When the (010) surface of BaSnS2 (space group P21/c) (6.0 Å film) is calculated with r²SCAN, the specific surface energy is 0.24 J/m².